Calculated properties

Pt4GaAl3 in R3 was studied in DFT (r2SCAN), where its permittivity at 633 nm (ε1) equals 3.3 and its permittivity at 633 nm (ε2) equals 18.
Ba$_{3}$AuIn$_{3}$ in C2/m was studied in DFT (r2SCAN), where its mean Bader basin volume (Ba) equals 32.6 Å³, its mean Bader basin volume (Au) equals 32.7 Å³ and its mean Bader basin volume (In) equals 40.6 Å³.
Within DFT (r2SCAN), TlCd$_{3}$(CO$_{3}$)$_{4}$ in R32 is found to have an energy above hull of 47 meV/atom, a cohesive energy of 4.88 eV/atom, a density of 5.26 g/cm³ and a formation energy with spin-orbit coupling of -1.379 eV/atom.
BaCuF6 in R-3m was studied in DFT (r2SCAN), where its net magnetic moment equals 0.12 μB/atom.